Computed values

Compound, Symmetry, System, Method, Remark, Result
ZnMgO2, R-3m, uniaxial [11-20] strain of -1.5%, GGA-PBEsol, -, "energy relative to the unstrained cell 1.815 meV/atom; uniaxial stress, positive in tension -3.911 GPa"
Si5GeN8, Cc, shear strain of +4.5% between the [001] and [010] directions, AM05, doubtful, hole mass (harmonic mean over directions) 1.384 m_e